First-principles data

fully strained Al0.25Ga0.75N epilayer on GaN(0001), Ga atom (bonded to 3 N at 1.95 to 2.00 Å; 1.9 Å from the defect's centre; 3.5 Å into the GaN from the interface at the Ga face (0001) of GaN) at an N vacancy (charge 0; spin moment 1 μB; 4.2 Å into the GaN from the interface at the Ga face (0001) of GaN) in a stack
functional: PBEsol ΔSCF on HSE06 geometries
remark: atoms' shifts narrowly missed their lab check; one small model of the interface; the alloy is an ordered stand-in
initial-state part of the Ga 2p shift (relative to the same atom without the defect): 0.34 eV
final-state (screening) part of the Ga 2p shift (relative to the same atom without the defect): -0.57 eV